First-principles data

According to one-shot HSE06 on r2SCAN+rVV10 orbitals and geometries, a free-standing (010) film of 6 cation layers cut from monoclinic (P21/c) HfO2 (at +1.5% biaxial strain, bare) (remark: not checked against measurements; the k-mesh can miss a band edge) has an electron affinity (from the bulk band edge, mean of both faces) of 3.18 eV.